DFT results

Within PBE, a sheet of NiO (uniaxial strain of +0.8% in the sheet plane, transverse to the shortest primitive vector) is found to have an electronic density of states near the Fermi level (within about 0.2 eV) of 0.641 states/eV per atom, a spin polarisation of the electronic states near the Fermi level of -45.14 %, a maximum spin magnetic moment on a single atom of 0.965 μB, a strain energy of 0.516 meV/atom and a 2D uniaxial stress σ (positive in tension) of 0.716 N/m.